La3CeNd2N6 (space group C2/m, no. 12)
functional: r2SCAN meta-GGA
electrons per atom (filled shells, La 5d): 1.5
band centre from the Fermi level (filled shells, La 5d): -2.52 eV
electrons per atom (filled shells, La 4f): 0.2
band centre from the Fermi level (filled shells, La 4f): -2.19 eV
electrons per atom (filled shells, Ce 5d): 1.7
band centre from the Fermi level (filled shells, Ce 5d): -2.72 eV

VRh3 (space group Pmmn)
functional: r2SCAN meta-GGA
electrons per atom (filled shells, V 3d): 3.8
band centre from the Fermi level (filled shells, V 3d): -2.14 eV
electrons per atom (filled shells, Rh 4d): 8.2
band centre from the Fermi level (filled shells, Rh 4d): -3.21 eV

C11H9F2N3O2 (space group P21, no. 4)
functional: r²SCAN+rVV10
electrons per atom (filled shells, C 2p): 2.6
band centre from the valence band top (filled shells, C 2p): -4.82 eV
electrons per atom (filled shells, H 1s): 0.7
band centre from the valence band top (filled shells, H 1s): -5.29 eV
electrons per atom (filled shells, O 2p): 4.4
band centre from the valence band top (filled shells, O 2p): -3.54 eV

HgPuV2O8 (space group C2/m)
functional: r²SCAN+U
electrons per atom (filled shells, Hg 5d): 9.7
band centre from the valence band top (filled shells, Hg 5d): -5.35 eV
electrons per atom (filled shells, Pu 6d): 1.3
band centre from the valence band top (filled shells, Pu 6d): -3.57 eV
electrons per atom (filled shells, Pu 5f): 4.7
band centre from the valence band top (filled shells, Pu 5f): -1.36 eV

CsZn2InCl6 (space group C2/c, no. 15)
functional: r²SCAN+rVV10
electrons per atom (filled shells, In 5p): 0.9
electrons per atom (filled shells, Cl 3p): 5.6
band centre from the valence band top (filled shells, Cl 3p): -3.00 eV

Ca2CuZn2As3 (space group P63/mmc, no. 194)
functional: r2SCAN meta-GGA
electrons per atom (filled shells, Cu 3d): 9.8
band centre from the valence band top (filled shells, Cu 3d): -3.41 eV
electrons per atom (filled shells, Zn 3d): 10
band centre from the valence band top (filled shells, Zn 3d): -8.03 eV
electrons per atom (filled shells, As 4s): 1.8
band centre from the valence band top (filled shells, As 4s): -11.64 eV

Hg5Se4S (space group R3m, no. 160)
functional: r²SCAN+rVV10
electrons per atom (filled shells, Hg 5d): 10
band centre from the Fermi level (filled shells, Hg 5d): -6.69 eV
electrons per atom (filled shells, Se 4p): 5.0
band centre from the Fermi level (filled shells, Se 4p): -2.63 eV
electrons per atom (filled shells, S 3p): 5.0
band centre from the Fermi level (filled shells, S 3p): -2.98 eV

CaLu2O4 (space group Cmcm, no. 63)
functional: r2SCAN meta-GGA
electrons per atom (filled shells, Lu 5d): 1.3
band centre from the valence band top (filled shells, Lu 5d): -2.63 eV
electrons per atom (filled shells, Lu 4f): 14
band centre from the valence band top (filled shells, Lu 4f): -1.84 eV
electrons per atom (filled shells, O 2p): 5.0
band centre from the valence band top (filled shells, O 2p): -2.05 eV

Ba5Ga2Ge (space group I4/mcm)
functional: r2SCAN meta-GGA
electrons per atom (filled shells, Ge 4s): 1.8
band centre from the Fermi level (filled shells, Ge 4s): -7.22 eV
electrons per atom (filled shells, Ge 4p): 4.3
band centre from the Fermi level (filled shells, Ge 4p): -1.02 eV

Y5As4P (space group I4/m, no. 87)
functional: r2SCAN meta-GGA
electrons per atom (filled shells, Y 4d): 1.9
electrons per atom (filled shells, As 4s): 1.5
band centre from the Fermi level (filled shells, As 4s): -10.33 eV
electrons per atom (filled shells, As 4p): 4.0
band centre from the Fermi level (filled shells, As 4p): -2.24 eV
electrons per atom (filled shells, P 3p): 4.0

Sc2Fe3Cu (space group P63/mmc, no. 194)
functional: r2SCAN meta-GGA
electrons per atom (filled shells, Sc 3d): 2.0
band centre from the Fermi level (filled shells, Sc 3d): -1.78 eV
electrons per atom (filled shells, Fe 3d): 6.8
band centre from the Fermi level (filled shells, Fe 3d): -2.38 eV
electrons per atom (filled shells, Cu 3d): 9.6
band centre from the Fermi level (filled shells, Cu 3d): -3.61 eV

PdIrSe6 (space group P-1, no. 2)
functional: r²SCAN+rVV10
electrons per atom (filled shells, Pd 4d): 9.0
band centre from the valence band top (filled shells, Pd 4d): -2.76 eV
electrons per atom (filled shells, Ir 5d): 7.6
band centre from the valence band top (filled shells, Ir 5d): -3.23 eV
electrons per atom (filled shells, Se 4p): 4.2
band centre from the valence band top (filled shells, Se 4p): -3.63 eV

MnFe5Co6 (space group Immm)
functional: r2SCAN meta-GGA
electrons per atom (filled shells, Mn 3d): 5.8
band centre from the Fermi level (filled shells, Mn 3d): -2.38 eV
electrons per atom (filled shells, Fe 3d): 6.6
band centre from the Fermi level (filled shells, Fe 3d): -3.39 eV
electrons per atom (filled shells, Co 3d): 7.8
band centre from the Fermi level (filled shells, Co 3d): -2.70 eV

TlCr2SnO8 (space group C2/m, no. 12)
functional: r²SCAN+U
electrons per atom (filled shells, Sn 5s): 0.6
band centre from the Fermi level (filled shells, Sn 5s): -8.83 eV
electrons per atom (filled shells, Sn 5p): 0.8
band centre from the Fermi level (filled shells, Sn 5p): -6.61 eV
electrons per atom (filled shells, O 2p): 4.7
band centre from the Fermi level (filled shells, O 2p): -4.52 eV

Cu2MgSiSe3S (space group Cm, no. 8)
functional: r2SCAN meta-GGA
electrons per atom (filled shells, Cu 3d): 9.8
band centre from the valence band top (filled shells, Cu 3d): -1.70 eV
electrons per atom (filled shells, Si 3p): 2.2
electrons per atom (filled shells, Se 4p): 4.9
band centre from the valence band top (filled shells, Se 4p): -3.65 eV
electrons per atom (filled shells, S 3p): 4.9

Ti3CBi (space group Cmcm, no. 63)
functional: r2SCAN meta-GGA
electrons per atom (filled shells, Bi 6p): 3.7
band centre from the Fermi level (filled shells, Bi 6p): -3.82 eV

Mg3MnO4 (space group I4/mmm)
functional: r²SCAN+U
electrons per atom (filled shells, Mn 3d): 5.2
band centre from the valence band top (filled shells, Mn 3d): -2.60 eV
electrons per atom (filled shells, O 2p): 5.5
band centre from the valence band top (filled shells, O 2p): -4.05 eV

Tl4PoCl2 (space group I-42d, no. 122)
functional: r²SCAN+rVV10
electrons per atom (filled shells, Tl 6s): 1.8
band centre from the valence band top (filled shells, Tl 6s): -4.93 eV
electrons per atom (filled shells, Tl 6p): 1.0
electrons per atom (filled shells, Po 6p): 4.3
band centre from the valence band top (filled shells, Po 6p): -1.47 eV
electrons per atom (filled shells, Cl 3p): 5.4

SrBAsO5 (space group P3121)
functional: r2SCAN meta-GGA
electrons per atom (filled shells, O 2p): 5.0
band centre from the valence band top (filled shells, O 2p): -3.03 eV

Sc6AsSe2S3 (space group C2/m, no. 12)
functional: r2SCAN meta-GGA
electrons per atom (filled shells, Se 4p): 4.8
band centre from the Fermi level (filled shells, Se 4p): -4.85 eV
electrons per atom (filled shells, S 3p): 4.8
band centre from the Fermi level (filled shells, S 3p): -5.74 eV

half-Heusler NbIrSn
functional: r2SCAN meta-GGA
electrons per atom (filled shells, Sn 5p): 2.9
band centre from the valence band top (filled shells, Sn 5p): -2.81 eV

La2AuZnGe2 (space group Pmm2, no. 25)
functional: r2SCAN meta-GGA
electrons per atom (filled shells, Zn 3d): 9.9
band centre from the Fermi level (filled shells, Zn 3d): -7.52 eV
electrons per atom (filled shells, Ge 4s): 1.5
band centre from the Fermi level (filled shells, Ge 4s): -8.65 eV
electrons per atom (filled shells, Ge 4p): 3.3
band centre from the Fermi level (filled shells, Ge 4p): -2.40 eV

Ba4Ir3Ag (space group Pm, no. 6)
functional: r2SCAN meta-GGA
electrons per atom (filled shells, Ba 5p): 6.0
band centre from the Fermi level (filled shells, Ba 5p): -13.75 eV
electrons per atom (filled shells, Ir 5d): 8.4
band centre from the Fermi level (filled shells, Ir 5d): -2.05 eV
electrons per atom (filled shells, Ag 4d): 9.9
band centre from the Fermi level (filled shells, Ag 4d): -4.98 eV

Ba2TeCl2 (space group P-3m1, no. 164)
functional: r²SCAN+rVV10
electrons per atom (filled shells, Cl 3p): 5.8
band centre from the valence band top (filled shells, Cl 3p): -3.08 eV

Zr2Cu2GeSiAs2 (space group P-4m2, no. 115)
functional: r2SCAN meta-GGA
electrons per atom (filled shells, Ge 4p): 2.8
band centre from the Fermi level (filled shells, Ge 4p): -3.80 eV
electrons per atom (filled shells, Si 3p): 2.7
band centre from the Fermi level (filled shells, Si 3p): -3.71 eV
electrons per atom (filled shells, As 4s): 1.6
band centre from the Fermi level (filled shells, As 4s): -12.26 eV

InSn5 (space group Cmmm, no. 65)
functional: r2SCAN meta-GGA
electrons per atom (filled shells, Sn 5p): 2.3
band centre from the Fermi level (filled shells, Sn 5p): -3.28 eV

HfFeP (space group Pnma, no. 62)
functional: r2SCAN meta-GGA
electrons per atom (filled shells, Hf 5d): 3.4
band centre from the Fermi level (filled shells, Hf 5d): -3.36 eV
electrons per atom (filled shells, Fe 3d): 6.8
band centre from the Fermi level (filled shells, Fe 3d): -2.72 eV
electrons per atom (filled shells, P 3p): 3.8
band centre from the Fermi level (filled shells, P 3p): -5.33 eV

Y3Pd4Zn7 (space group C2/m, no. 12)
functional: r2SCAN meta-GGA
electrons per atom (filled shells, Y 4d): 2.3
band centre from the Fermi level (filled shells, Y 4d): -2.41 eV
electrons per atom (filled shells, Pd 4d): 9.5
band centre from the Fermi level (filled shells, Pd 4d): -3.38 eV
electrons per atom (filled shells, Zn 3d): 10
band centre from the Fermi level (filled shells, Zn 3d): -7.41 eV

Rb2Cd3Br8 (space group C2/m, no. 12)
functional: r²SCAN+rVV10
electrons per atom (filled shells, Rb 4p): 6.0
band centre from the valence band top (filled shells, Rb 4p): -9.12 eV
electrons per atom (filled shells, Cd 4d): 10
band centre from the valence band top (filled shells, Cd 4d): -6.90 eV
electrons per atom (filled shells, Br 4p): 5.7
band centre from the valence band top (filled shells, Br 4p): -1.15 eV

Rh13Al2 (space group P-1, no. 2)
functional: r2SCAN meta-GGA
electrons per atom (filled shells, Rh 4d): 8.2
band centre from the Fermi level (filled shells, Rh 4d): -3.00 eV
electrons per atom (filled shells, Al 3p): 2.1
band centre from the Fermi level (filled shells, Al 3p): -4.04 eV

DyPt4In4 (space group P63/mmc, no. 194)
functional: r2SCAN meta-GGA
electrons per atom (filled shells, Dy 5d): 2.1
band centre from the Fermi level (filled shells, Dy 5d): -2.97 eV
electrons per atom (filled shells, Pt 5d): 9.0
band centre from the Fermi level (filled shells, Pt 5d): -3.37 eV
electrons per atom (filled shells, In 5s): 1.1
band centre from the Fermi level (filled shells, In 5s): -6.25 eV

C10H18N4O2 (space group P21212, no. 18)
functional: r²SCAN+rVV10
electrons per atom (filled shells, N 2p): 3.7
band centre from the valence band top (filled shells, N 2p): -4.94 eV